Calculations on gamma-TiAl (space group P4/mmm) with PBE yield a volume of 16.2 Å³ per atom.
Calculations on TiNb (space group Pm$\bar{3}$m, cubic) (on the lattice of NbRu) with PBEsol yield a density of states within about 0.2 eV of the Fermi level of 1.663 states/eV per atom and a mean Fermi velocity of 4.496 10⁵ m/s.
Calculations on ferrous sulfide (space group Cmme, orthorhombic) (on the lattice of FeSe) with rev-vdW-DF2 yield a mean distance to the nearest neighbour of 2.181 Å and a mean distance from the S site to its 4 nearest neighbours of 2.181 Å.
With r2SCAN+D3(BJ), we obtain for trigonal tellurium (space group P3$_{2}$21, trigonal) (+0.8% biaxial strain in the (0001) plane) a calculated band gap of 0.37 eV. When unstrained Te (P3121) is measured, the band gap is 0.33 eV (298 K).